Task: estimate the hybrid DFT (HSE06) result for rhombohedral Ca3Ni7SiGe in R3m, no. 160.
Answer: formation energy per atom -0.32 eV/atom

Q: What does DFT (PBEsol) give for MgS2 in Pa-3?
A: The formation energy per atom is -1.00 eV/atom.

Task: estimate the DFT (PBEsol) result for HfZrCuSi4 in Cmcm.
Answer: formation energy per atom -0.65 eV/atom

Task: estimate the MS1 result for orthorhombic ordered In0.8Ga0.2Te in Immm, no. 71 (remark: doubtful: it includes the strain energy of another functional's geometry).
Answer: formation energy per atom -0.26 eV/atom